DFT results

We ran r2SCAN on Mg2Sn2SiGeO10 in Cm (remark: doubtful: the cell and its end members may not have kept one structure) and found that its ΔH_mix relative to MgSnGeO₅ (Amm2) and MgSnSiO₅ (Amm2) is 1.195 meV/atom.